First-principles data

Within DFT (r2SCAN), one Br atom captured by the Ir monovacancy in IrSi [Pnma, no. 62] (remark: not checked against measurements; the lowest interstitial has a host atom off its site, which may take a high barrier to reach; the small cell strains the interstitial, raising its energy) is found to have a log10 of the vacancy concentration per host atom required to trap 50% of the Br at 100 °C of -45.7, a log10 of the vacancy concentration per host atom required to trap 50% of the Br at 400 °C of -25.0 and a log10 of the vacancy concentration per host atom required to trap 50% of the Br at 800 °C of -15.5. Br trapped at a vacancy of Ru in Ru2Al3 [I4/mmm] was studied in RPBE on rescaled r²SCAN geometries (remark: not checked against measurements; the small cell strains the interstitial, raising its energy), where its log10 of the vacancy concentration per host atom required to trap 50% of the Br at 100 °C equals -55.7, its log10 of the vacancy concentration per host atom required to trap 50% of the Br at 400 °C equals -31.1 and its log10 of the vacancy concentration per host atom required to trap 50% of the Br at 800 °C equals -19.8.